1. rhombohedral perovskite praseodymium aluminate: PBEsol+U electronic DOS in a window of about ±0.2 eV centered on the Fermi energy 0.872 states/eV per atom, near-EF spin polarization 100 %, largest single-site spin moment (m_max) 1.962 μB
2. ilmenite-type lithium niobate (space group #148), +4.5% shear strain between [1-100] and [11-20]: DFT-PBEsol lowest ω_opt(Γ) (< 0 if imaginary) 164.4 cm^-1
3. tetragonal Hg₂GeTe₄ (space group #82), +1.12% shear strain between [001] and [100]: DFT-PBEsol ΔE vs. the undeformed cell 0.222 meV atom⁻¹, tangential stress 0.203 GPa
4. HfIn3N4 (space group Pm-3m), +1.6% biaxial strain in the (110) plane, other dimensions held: MACE-MPA-0 (machine-learned potential) ΔE vs. the undeformed cell 7.034 meV atom⁻¹, average of the two in-plane principal stresses (tension taken as positive) 5.213 GPa
5. trigonal Zr₄Si₂CN (space group #164): r2SCAN-L atomic volume 15.9 Å³/atom
6. rhombohedral Ge₉Si₅ (space group #160): DFT-PBEsol hole effective mass (harmonic mean over directions) 0.114 m_0, VRH shear modulus G 54.78 GPa, isotropic Young's modulus in the Voigt–Reuss–Hill (VRH) scheme 132.9 GPa, c11 158.2 GPa, c12 41.63 GPa
7. rhombohedral HfSeH₂ (space group #160): vdW-DF-cx bulk modulus B 118 GPa
8. trigonal GaKAsH (space group #156): PBE0 calculated band gap 2.54 eV